First-principles data

Formula & Symmetry & Case & Theory & Remark & Result \\
\hline
BaScCoO6 & P312 & on the lattice of BaScIrO6 & BLYP & - & density of states within about 0.2 eV of the Fermi level 0.676 states/eV per atom; spin polarisation near the Fermi level -99.96 %; largest spin moment on one atom 1.427 μB \\
K2PdCd2Cl8 & C2/m & - & HSE06 & doubtful: it includes the strain energy of another functional's geometry & energy of formation -1.36 eV per atom \\